DFT results

Ta at the coincidence interface of Rh(111) with O-terminated α-quartz SiO2(0001) (substituting on the most open Rh site, one solute atom per 0.81 nm², matched at 13:4 surface cells, rotated by 13.9°, SiO2 strained by -1.5% and -1.5%) was studied in r²SCAN (remark: not checked against measurements; an idealized interface, with no sites tried inside the SiO2), where its segregation energy from a substitutional site in bulk Rh (negative if bound) equals -0.40 eV.
Hf0.5Zr0.5O2:Ba (Pca2₁, 3.12% cation-site substitution, 1.56% of O sites vacant for charge balance) (stress-free, one Zr16Hf15BaO63 SQS, monodomain, 1 = long axis, 3 = polarization direction with fluorite as the nonpolar reference) was studied in GGA-PBEsol (remark: not checked against measurements), where its elastic constant C44 equals 83 GPa, its elastic constant C55 equals 81 GPa and its elastic constant C66 equals 113 GPa.
Within r²SCAN+rVV10, Bi adatom on a free-standing h-BN monolayer with a 21.8° 5-7 grain boundary with N-N bonds (initial adsorption site, atom arriving from below) (remark: this method missed its lab check) is found to have a height above the sheet's mid-plane of -2.29 Å.
Al incorporated on the Ta sublattice (AlTa) in B-Ta2O5 was studied in DD-RSH-CAM (remark: a further charge may be stable), where its highest stable charge equals 0.00 e and its lowest stable charge equals -2 e.
the aqueous conversion of [Ru(C6H4O2)(H2O)4]⁺ (octahedral, doublet, ligand bound by 2 phenolic O) to [Ru(C6H5O2)(OH)(H2O)4]⁺ (octahedral, doublet, ligand bound by 1 phenolic O, protonated at phenolic O) (balanced by liquid water; ligand, in any protonation state: catecholate) was studied in LC-ωPBE-D3(BJ)/SMD//B3LYP-D4 with no outer waters (remark: not checked against measurements), where its standard Gibbs energy change at 25 °C equals 28.2 kJ/mol.
Within HSE, ScAuGe (P63mc, #186) (structure optimized with r2SCAN) (remark: its Fermi surface is small, so slight doping could change this greatly) is found to have a mean Fermi velocity of 4.87 ×10⁵ m/s.
antipolar o-ZrO2 (Pbca) containing 6.25% La and 6.25% Al on a cation basis plus compensating V_O on 3.12% of the O sublattice (0 GPa, Zr28La2Al2O62 quasirandom supercell, single configuration) was studied in r²SCAN+rVV10, where its volume per cation site equals 33.89 Å³.
Within rev-vdW-DF2, AlMe2(OiPr) adsorbed on bare NiSi(010), in the setting Pnma, whose b is the shortest axis (associative (non-dissociative) adsorption at 0.44 nm⁻²) (remark: not checked against measurements; the thin slab distorts; counts from the monomer, though the vapour can be largely dimers; the surface is metastable, as it has a lower form; at best metastable, as a reacted form is lower in r2SCAN+rVV10) is found to have an adsorption energy (negative if bound) of -2.34 eV.
The reaction [C2H3O2]* + HfCp2Me2 → Me* + [C2H3O2]Hf(C5H5)2Me (HfCp2Me2 = bis(cyclopentadienyl)dimethylhafnium) at a full inhibitor layer of acetic acid (bound by AcOH + OH* → C2H3O2* + H2O; 3.4 per nm²), less one molecule per cell, on amorphous SiO2 with 4.1 OH per nm² (1.45 nm² cell, gas at 10 Pa) was studied in transition-state theory on r²SCAN+rVV10 (remark: not checked against measurements; from a constrained structure, not a true saddle; one patch of a glass that a learned potential made; the slab has a lower form; the true top may be higher; with estimated vibrations), where its log10 of the prefactor of the reaction from the adsorbed state in s⁻¹ (250 °C) equals 12.2 and its log10 of the rate constant of the reaction from the adsorbed state in s⁻¹ (250 °C) equals -4.7.
Within r²SCAN-D4/SMD//B3LYP-D4, the aqueous SiF3-SnH3 + HF reaction (Si–Sn cleavage, SiGeSn cluster model) (3 additional explicit water molecules, 1 M etchant, associative mechanism) (remark: this method missed its lab check; in ωB97M-V/SMD it lies below a neighboring minimum, so is no barrier from that side) is found to have a Gibbs energy of the fourth transition state relative to the separated reactants (H transfer, 25 °C) of 16.6 kJ/mol.
Within HSE06 on r²SCAN geometries, an In atom (neighbours O at 2.03, 2.12, 2.15, 2.16 and 2.47 Å; nearest metal Ga at 3.10 Å; 2.49 Å from the defect) at an O vacancy (charge +1; the missing O was bonded to 3 In and 1 Zn; nearest metals In at 1.4 Å, In at 2.5 Å, In at 2.6 Å, Zn at 2.6 Å and Zn at 3.6 Å) in amorphous phase of In-Ga-Zn-O with 2:1:1 cation stoichiometry (remark: not checked against measurements; a learned potential made the glass; it may ionize in a larger cell; this method's Ga and In couplings were 30 to 70% too small in two measured radicals; the isotropic part lacks core polarization; this form is never the stable one in HSE06) is found to have an isotropic ¹¹⁵In hyperfine coupling of 488 MHz, a principal ¹¹⁵In hyperfine value (smallest in size) of 478 MHz, a principal ¹¹⁵In hyperfine value (middle in size) of 479 MHz and a principal ¹¹⁵In hyperfine value (largest in size) of 507 MHz.
A Zn atom (with a share of the trapped electrons; neighbours O at 1.93 and 1.97 Å; nearest metal Ga at 2.34 Å; 1.66 Å from the defect) at an O vacancy (charge 0; the missing O was bonded to 2 Ga and 3 Zn; nearest metals Zn at 1.7 Å, Ga at 1.7 Å, Ga at 2.3 Å, Zn at 2.4 Å and Zn at 2.5 Å) in InGaZnO4 in a low-density amorphous state at 5.53 g/cm³ was studied in r²SCAN ΔSCF (remark: not checked against measurements; a learned potential made the glass), where its core-level Zn 2p binding-energy shift (relative to its element's mean in the defect-free film) equals 0.57 eV.
Within transition-state theory on rev-vdW-DF2//r²SCAN+rVV10 (no better than guessing on published processes), the initial uptake of SiHCl3 with no inhibitor on Si(100)-(2×1), with one H on each dimer atom versus amorphous SiO2 with 4.1 OH per nm² (precursor at 10 Pa) (remark: this method missed its lab check on sticking probabilities; first steps on ideal surfaces, not a film's selectivity; one patch of a glass that a learned potential made; the limits are for a further step that takes 1 s or no time; the slab has a lower form; this approach missed its lab check on selectivity) is found to have a lower limit of log10 of the uptake rate on H-terminated Si over that on SiO2 (400 °C) of -7.2, a lower limit of log10 of the uptake rate on H-terminated Si over that on SiO2 (500 °C) of -5.9, a lower limit of log10 of the uptake rate on H-terminated Si over that on SiO2 (600 °C) of -5.0, a upper limit of log10 of the uptake rate on H-terminated Si over that on SiO2 (400 °C) of -5.0, a upper limit of log10 of the uptake rate on H-terminated Si over that on SiO2 (500 °C) of -4.0 and a upper limit of log10 of the uptake rate on H-terminated Si over that on SiO2 (600 °C) of -3.3.
an extra Cu atom in amorphous TiSi2O6 (charge +2, Fermi level at mid-gap, mean over cells' lowest sites) was studied in PBEsol on r²SCAN geometries (remark: not checked against measurements; a learned potential made the glass), where its solution energy (against bulk Cu) equals 1.85 eV and its solution energy (against a free Cu atom) equals -2.23 eV.
Within r²SCAN, Hf0.5Zr0.5O2:Ga (Pca2₁, 6.25% cation-site substitution, 1.56% of O sites vacant for charge balance) ((111) layer strained biaxially by +2%, random alloy modelled by a single Hf15Zr15Ga2O63 SQS, no domain walls, long axis as 1 and polarization direction as 3, fluorite taken as the nonpolar reference) (remark: not checked against measurements) is found to have an elastic constant C44 of 71 GPa, an elastic constant C55 of -84 GPa and an elastic constant C66 of 79 GPa.
Within r²SCAN, an O atom (bonded to 3 In; 2.16 Å from the defect) at interstitial H (charge -1; as a hydroxyl; nearest metals Ga at 2.5 Å, In at 2.6 Å, In at 2.9 Å, Ga at 3.0 Å and In at 3.1 Å) in amorphous In-Ga mixed oxide with a molar In-to-Ga ratio of 3:1 (remark: not checked against measurements; a learned potential made the glass; metals trap two of the electrons, and in HSE06 such forms are almost never as stable as charge +1; without the cell's charged background, about 0.2 eV higher per unit of positive charge; with the core hole its sign may differ) is found to have an initial-state O 1s binding-energy shift (relative to its element's mean in the defect-free film) of -0.28 eV and an initial-state O 1s binding-energy shift (relative to the same atom without the defect) of 0.17 eV.